YPaO4 in #123; r²SCAN; magnetic moment 0.00 Bohr magnetons per atom
MgRhGa in #62; r²SCAN; magnetic moment 0.00 Bohr magnetons per atom
RhSn2 in Cmce; r²SCAN; magnetic moment 0.00 Bohr magnetons per atom
Li2CdSiS4 in #121; r²SCAN+rVV10; magnetic moment 0.00 Bohr magnetons per atom
Nd2NiGe3 in #25; r²SCAN (remark: 4f moments left out); magnetic moment 0.00 Bohr magnetons per atom
PbMg(CO3)2 in #148; r²SCAN; magnetic moment 0.00 Bohr magnetons per atom
NaLiPt2Al2 in P-3m1; r²SCAN+rVV10; magnetic moment 0.00 Bohr magnetons per atom
ZrSnO4 in P2/c; r²SCAN+rVV10; magnetic moment 0.00 Bohr magnetons per atom
Ba4B2ON4 in C2/m; r²SCAN; magnetic moment 0.00 Bohr magnetons per atom
PrHoAl4 in #191; BEEF-vdW (remark: 4f moments left out); magnetic moment 0.00 Bohr magnetons per atom [observed: Ho0.5Pr0.5Al2 (alloy): saturation moment per atom = 1.13 μB (4.2 K)]
InAlO3 in #194; PBE; magnetic moment 0.00 Bohr magnetons per atom
CdThF6 in #187; r²SCAN; magnetic moment 0.00 Bohr magnetons per atom
Y10Mg11Ga12O44 in #2; r²SCAN; magnetic moment 0.00 Bohr magnetons per atom
Pt4Ge3P in Pm; PBE; magnetic moment 0.00 Bohr magnetons per atom
Ba2CuO2Cl in #166; r²SCAN; magnetic moment 0.00 Bohr magnetons per atom
calcium hydride iodide in #129; r²SCAN+rVV10; magnetic moment 0.00 Bohr magnetons per atom
ReTeSe in #216; r²SCAN+rVV10; magnetic moment 0.00 Bohr magnetons per atom
Pb2BI7 in #1; r²SCAN+rVV10; magnetic moment 0.00 Bohr magnetons per atom
Ba3IrC in Pmmm; r²SCAN+rVV10; magnetic moment 0.21 Bohr magnetons per atom
BaTc4Si2 in #65; PBE; magnetic moment 0.00 Bohr magnetons per atom
CsSiN2H in Cmcm; r²SCAN+rVV10; magnetic moment 0.00 Bohr magnetons per atom
Na3Cu3Se2S in #63; r²SCAN+rVV10; magnetic moment 0.00 Bohr magnetons per atom
TiTa3Cu2 in #99; r²SCAN; magnetic moment 0.00 Bohr magnetons per atom
BaAuBi in P63/mmc; r²SCAN+rVV10; magnetic moment 0.00 Bohr magnetons per atom
NiZnSb in F-43m; r²SCAN; magnetic moment 0.00 Bohr magnetons per atom
antifluorite diiridium phosphide; PBE; magnetic moment 0.00 Bohr magnetons per atom
CaBeSi in #109; r²SCAN; magnetic moment 0.00 Bohr magnetons per atom
NaVN2 in #122; r²SCAN; magnetic moment 0.00 Bohr magnetons per atom
Rh7Si6Te8 in #14; r²SCAN+rVV10; magnetic moment 0.00 Bohr magnetons per atom
NaCa3N in #194; r²SCAN+rVV10; magnetic moment 0.00 Bohr magnetons per atom
HfPt2 in #139; r²SCAN; magnetic moment 0.00 Bohr magnetons per atom
Ba3MgAl8 in #25; r²SCAN; magnetic moment 0.00 Bohr magnetons per atom